Calculated properties

- C26H20Mn2N4O12P2 in P-1: r²SCAN+rVV10 occupation n_2p per C atom 2.5, mean energy of the filled carbon 2p states measured from the valence band edge -6.03 eV, occupation n_3p per P atom 1.1, mean energy of the filled phosphorus 3p states measured from the valence band edge -7.32 eV, occupation n_2p per O atom 4.9, mean energy of the filled oxygen 2p states measured from the valence band edge -5.00 eV
- Ca2Pd3AgGe4 in P-4m2: r2SCAN meta-GGA occupation n_4d per Pd atom 9.3, EF-referenced center of mass of the occupied Pd 4d partial DOS -3.65 eV, occupation n_4d per Ag atom 9.7, EF-referenced center of mass of the occupied Ag 4d partial DOS -5.49 eV, occupation n_4s per Ge atom 1.6, EF-referenced center of mass of the occupied Ge 4s partial DOS -8.73 eV